Compound  Space group  System  Theory  Result
Nb-Mo-Ru-Co compound NbMoRuCo  No. 47  +1.2% (001) biaxial strain  MACE-MPA-0 (machine-learned potential)  volume 15 Å³ per atom
Nb2Ti2CN3  No. 65  uniaxial [001] strain of -0.75%  PBE  electronic DOS in a window of about ±0.2 eV centered on the Fermi energy 0.400 states/eV per atom; E_strain 0.787 meV per atom; σ_uniaxial (tensile > 0) -3.007 GPa
Ag2ZrWS6  R3  -  PBE  heat of formation -0.5 eV per atom
palladium nickel fluoride (Pd2NiF6)  No. 64  -  PBE+U  maximum site-projected spin moment 1.830 Bohr magnetons